Computed values

Task: estimate the ωB97X-D3(BJ) result for an intermediate of the gas-phase ligand exchange Ti(N(CH3)2)2Cl2 + BH3 → TiH(N(CH3)2)2Cl + BH2Cl (singlet state, after bond formation but before bond cleavage).
Answer: d(B–Cl) for the bond formed by the reaction 1.92 Å and B–Cl Mayer BO (bond made in the reaction) 0.81

Task: estimate the ωB97X-D3(BJ) result for the association complex formed by RhHCl₂ and BH₃ in the gas phase before they exchange ligands to yield RhH₂Cl and BH₂Cl (spin triplet).
Answer: d(B–Cl) for the bond formed by the reaction 3.78 Å and B–Cl Mayer BO (bond made in the reaction) 0.04